PBEsol ΔSCF on HSE06 geometries gives a Zr atom (bonded to 6 O at 2.07 to 2.28 Å; 2.2 Å from the defect's centre; 4.0 Å into the orthorhombic Hf0.5Zr0.5O2 from the interface) at an O vacancy (charge +1; spin moment 1 μB; 4.5 Å into the orthorhombic Hf0.5Zr0.5O2 from the interface) in a stack of o-Hf0.5Zr0.5O2(100)/a-SiO2 heterostructure (remark: atoms' shifts narrowly missed their lab check; one small model of the interface; the alloy is an ordered stand-in; the mean of any spin-split line; includes a move of the unpaired electrons, which photoemission may not show) a core-level Zr 3d binding-energy shift (relative to the same atom without the defect) of -0.48 eV.